ωB97M-V//r²SCAN+rVV10 predicts that the reaction Cl* → Cl(g) (desorption of a radical) at a surface C atom on otherwise H-covered diamond(001)-2×1 (a neighbouring C bears H, 1.01 nm² cell) (remark: not checked against measurements) has an E_des of 4.17 eV.
r²SCAN+rVV10 predicts that the reaction C2H5* → C2H5(g) (desorption of a radical) at a surface In atom on otherwise clean InP(111)A (2×2) (next to an unterminated P atom, 1.80 nm² supercell) (remark: not checked against measurements) has an E_des of 0.84 eV.
rev-vdW-DF2//r²SCAN+rVV10 gives the reaction SiH3* → SiH3(g) (desorption of a radical) at a surface C atom on otherwise H-saturated diamond(001)-2×1 slab (next to an H-covered C atom, in-plane cell area 1.01 nm²) (remark: not checked against measurements) an E_des of 3.58 eV.
r²SCAN+rVV10 gives the reaction Cl* → Cl(g) (desorption of a radical) at a surface As adatom on otherwise clean InAs(111)B-2×2 (next to an unterminated As atom, 1.92 nm² supercell) (remark: not checked against measurements) an E_des of 1.62 eV.
r²SCAN+rVV10 predicts that the reaction CH3* → CH3(g) (desorption of a radical) at a surface As atom on otherwise bare β2(2×4)-reconstructed InAs(001) surface (a neighbouring As bears nothing, the dimer is a top one, 2.96 nm² cell) (remark: not checked against measurements) has an E_des of 1.53 eV.